Calculated properties

HSE06 hybrid DFT gives MgHg$_{2}$Zn$_{2}$Te$_{5}$ (space group C222$_{1}$) an energy relative to the I-4m2 order of 0.081 meV/atom.

BEEF-vdW predicts that Sc4SiPS2 (space group Fmmm) (remark: doubtful: it includes the strain energy of another functional's geometry) has an energy relative to the I-4m2 order of 12.42 meV/atom.

OFR2 gives LaFeIrSi$_{2}$ (space group C2) (remark: doubtful: it includes the strain energy of another functional's geometry) an energy relative to the I-4m2 order of -1.518 meV/atom.

HSE06 hybrid DFT gives CrHfCN (space group P21/c) (remark: doubtful: it includes the strain energy of another functional's geometry) an energy relative to the I-4m2 order of -0.577 meV/atom.